{"formula": "4H-SiC", "case": "Re_Si, 4H polytype, silicon k site, +2 charge state, spin-1/2, approximate point group C1", "xc": "HSE06", "net spin on all the C atoms [electrons]": 0.12, "net spin on all the Re atoms [electrons]": 0.70, "net spin on all the Si atoms [electrons]": 0.17}
{"formula": "amorphous In-Ga-Zn-O (In:Ga:Zn = 3:1:1)", "case": "Ga atom (with a share of the trapped electrons; neighbours O at 1.86, 1.90 and 1.91 Å; nearest metal In at 2.70 Å; 1.71 Å from the defect) at an O vacancy with one H 2.9 Å away (charge -1; as H on metal; the missing O was bonded to 2 In, 1 Ga and 1 Zn; the metals nearest to the vacant site are In at 1.4 Å, Ga at 1.7 Å, In at 2.5 Å, Zn at 2.5 Å and In at 3.6 Å)", "xc": "HSE06 ΔSCF on r²SCAN geometries", "remark": "not checked against measurements; a learned potential made the glass; metals trap two of the electrons, and in HSE06 such forms are almost never as stable as charge +1; without the cell's charged background, about 0.2 eV higher per unit of positive charge", "core-level Ga 2p binding-energy shift (relative to its element's mean in the defect-free film) [eV]": -0.55}
{"formula": "clean (110) surface of GaAs", "case": "surface Ga atom (bonded to 3 As, and to N of the adsorbate; 0.1 Å below the adsorbate-free surface's top heavy atom; one of 2 alike) beside the adsorbed product of the step Ti(NMe2)4 → Ti(NMe2)3* + NMe2*, adsorbate coverage of 0.74 per nm²", "xc": "HSE06 ΔSCF on r²SCAN+rVV10 geometries", "remark": "its lab check passed, but had no case like this; its calibration, in a metal, may not carry over; the product may have lower forms", "core-level Ga 2p3/2 binding energy (from the vacuum level of the adsorbate-free surface, calibrated to one measured line) [eV]": 1121.63}
{"formula": "2H-AlN", "case": "Va_N-Zn_Al, charge -1, spin 1/2, about Cs symmetry, nucleus: N with 4 Al at 1.88 to 1.90 Å, 3.72 Å from the atom with the most spin, mean of 2 alike", "xc": "r²SCAN on HSE06 geometries", "quadrupole coupling eQVzz/h of ¹⁴N [MHz]": -0.20, "net spin on the atom (in its Voronoi cell) [electrons]": 0.032}
{"formula": "β-Si3N4(0001) with 6.0 NH2/nm² and 6.0 NH/nm²", "case": "band of the wag of NH2 bonded to Hf and Si (mixed with the twist of NH2 bonded to Hf and Si; the highest in wavenumber of 4 such; one mode per cell) at the reacting site after the step N-H* + HfBr4 → N-HfBr3* + HBr, simulation cell of 1.5 nm²", "xc": "rev-vdW-DF2", "remark": "not checked against measurements; the product may have lower forms", "infrared intensity (per cell, field normal to the surface) [km/mol]": 36}
{"formula": "low quartz (SiO2)", "case": "F_i-Zr_Si, charge 0, spin 1/2, about C1 symmetry, nucleus: Si with 4 O at 1.60 to 1.62 Å, 4.58 Å from the atom with the most spin", "xc": "DD-PBE0 on HSE06 geometries", "net spin on the atom (in its Voronoi cell) [electrons]": 0.000}
{"formula": "RhSi", "sg": "Pnma", "case": "Y_Si, rich limits from the elemental reference phases or the onset of spontaneous vacancy formation, neglecting secondary compound phases", "xc": "PBEsol on r²SCAN geometries", "remark": "not checked against measurements", "solution energy (Rh-rich, Y from bulk Y) [eV]": 0.41, "solution energy (Si-rich, Y from bulk Y) [eV]": 2.18}
{"formula": "Cu", "sg": "Fm-3m", "case": "cleavage fracture on a (111) plane decorated with Ag_Cu substitutional defects, 1 Ag per 3 primitive in-plane unit cells (planar density 6.03 × 10¹⁴ cm⁻²), electrically neutral cell, fracture plane between layers initially 2.06 Å apart", "xc": "PBEsol on rescaled r²SCAN geometries", "remark": "not checked against measurements", "change in the rigid work of separation per Ag atom (from the pure crystal's) [eV]": -0.40, "peak traction (in rigid separation, estimated at r2SCAN's peak opening) [GPa]": 21.0, "relative change in the peak traction (from the pure crystal's, estimated at r2SCAN's peak opening) [%]": -11.2}
{"formula": "alpha-Al2O3", "sg": "R-3c", "case": "Hf_Al-Hf_Al, charge 0, spin 1, about Ci symmetry, nucleus: Al with 6 O at 1.83 to 1.99 Å, 2.9 Å from the atom with the most spin, mean of 2 alike", "xc": "r²SCAN on HSE06 geometries", "remark": "the ground state is unsure", "quadrupole coupling eQVzz/h of ²⁷Al [MHz]": 2.17, "net spin on the atom (in its Voronoi cell) [electrons]": 0.003}
{"formula": "Cl_S-doped cubic ZnS (F-43m) at 3.12% S-site occupancy (8.0×10^20 cm^-3)", "case": "periodically repeated neutral dopants, lattice constants fixed at the undoped r2SCAN values, no SOC", "xc": "HSE06 on r²SCAN geometries", "remark": "this method missed its lab check", "calculated change in the band gap on doping (between the host-like band edges) [eV]": -0.101}
{"formula": "MgZnO2", "sg": "Pmc21", "case": "Fe on Zn's site, an ordered alloy", "xc": "HSE06", "remark": "less sure for a partly filled d or f shell; the host's gap may be too narrow; this method missed its lab check", "transition level above valence band (+1/0) [eV]": 2.99, "transition level below conduction band (+1/0) [eV]": 0.88}
{"formula": "(CH3)2NNH2 adsorbed on the Mo(110) surface with 2.3 preadsorbed EtCp ligands per nm²", "case": "A = 1.75 nm²", "xc": "optB88-vdW//rev-vdW-DF2", "remark": "the same calculation in rev-vdW-DF2 missed its lab check on clean surfaces", "adsorption energy (negative if bound) [eV]": -1.00}
{"formula": "amorphous GaZnO_x (Ga/Zn = 1/1)", "case": "Ga atom (bonded to 4 O and 1 H; to 5 O without the defect; 1.73 Å from the defect) at an O vacancy holding one H (charge -1; as H on metal; the missing O was bonded to 1 Ga and 3 Zn; nearest metals Zn at 1.7 Å, Ga at 1.7 Å, Zn at 1.8 Å, Zn at 2.1 Å and Zn at 3.7 Å)", "xc": "r²SCAN", "remark": "not checked against measurements; a learned potential made the glass; it may ionize in a larger cell; metals trap two of the electrons; without the cell's charged background, about 0.2 eV higher per unit of positive charge; with the core hole its sign may differ", "initial-state Ga 1s binding-energy shift (relative to its element's mean in the defect-free film) [eV]": -0.10, "initial-state Ga 1s binding-energy shift (relative to the same atom without the defect) [eV]": 0.19}
{"formula": "amorphous In-Ga-Zn-O (In:Ga:Zn = 1:4:1)", "case": "O atom (bonded to 2 Ga and 1 Zn; 2.86 Å from the defect) at interstitial H (charge -1; as H on metal; nearest metals Ga at 1.6 Å, Zn at 1.8 Å, Ga at 2.8 Å, Ga at 2.9 Å and In at 3.1 Å)", "xc": "r²SCAN", "remark": "such values missed their lab check; a learned potential made the glass; usually not the lowest form at this charge; includes a lasting rearrangement of the glass", "quadrupole coupling C_Q of ¹⁷O [MHz]": 4.32, "field-gradient asymmetry η": 0.43}
{"formula": "AsGaIn≡As• defect near the interface of Al2O3 on As-ended In0.5Ga0.5As(001)", "case": "1.3 Å into the In0.5Ga0.5As from interface 1, the upper As-terminated (001) face of In0.5Ga0.5As against Al2O3, total charge -1, reaction: As-H + H in a bond of the channel → bare As + H2", "xc": "r²SCAN", "remark": "one path at one site in one model; an end point may not be fully relaxed; may include a change elsewhere in the stack; the products have a lower arrangement; not checked against measurements", "reverse barrier [eV]": 0.42}
{"formula": "amorphous InGaO_x (In/Ga = 1/5)", "case": "In atom (neighbours O at 2.08, 2.11, 2.16, 2.25 and 2.26 Å; nearest metal Ga at 3.14 Å), quenched, defect-free, sample ID 3", "xc": "LAK ΔSCF on r²SCAN geometries", "remark": "not checked against measurements; a learned potential made the glass", "core-level In 3d binding-energy shift (relative to its element's mean in the defect-free film) [eV]": 0.21}